Calculated properties

Ti₃Sn [Pm-3m]; MS2; electronic density of states near the Fermi level (within about 0.2 eV) 1.262 states/eV per atom; average electron speed at the Fermi level 1.867 10⁵ m/s